Simulation summary

a-SiO₂ with 4.1 F atoms/nm², etch step (*O)2SiF2 + FNO(g) → (*O)SiF3 + *ONO (FNO breaking the Si-O back bond), reacting Si: initial d(Si-F) = 1.56, 1.58 Å, d(Si-O) = 1.60, 1.61 Å, 1.61 Å bond broken, 1.45 nm² supercell / r2SCAN+rVV10 (remark: not checked against measurements; one patch of a glass that a learned potential made; one site of one small amorphous model; the surface is metastable, as it has a lower form) / adsorption energy E_ads before reaction (negative = exothermic) -0.36 eV / reaction energy from separated reactants to product -0.17 eV / ΔEr for the best of the sites examined (separated reactants to product) -0.23 eV
Si(111):F with one F per top Si, etch step (*Si)3SiF + CF3(g) → (*Si)2SiF(CF3) + *Si• (CF3• breaking the Si-Si back bond), periodic surface cell, 1.15 nm² in area / rev-vdW-DF2//r2SCAN+rVV10 (remark: not checked against measurements) / E_ads before reaction (negative = bound) -0.13 eV / E_rxn at the lowest-energy site found, separated reactants → product -0.22 eV
Si0.5Ge0.5(100)-(2×1), with one Cl on each dimer atom, etch step Cl2(g) → Cl (near the surface, with no covalent bond to it) + Cl (on a further Si), with none of the surface's bonds parted (the first reaction of Cl2 near the Si-Si back bond of (*Si)SiCl3; once the site has reacted with 2 Cl2), 1.22 nm² cell / RPBE//r2SCAN+rVV10 (remark: not checked against measurements; includes the strain of a crowded layer; one random arrangement of the alloy) / E_ads before reaction (negative = bound) 0.14 eV / reaction energy from the separated reactants to the product 1.70 eV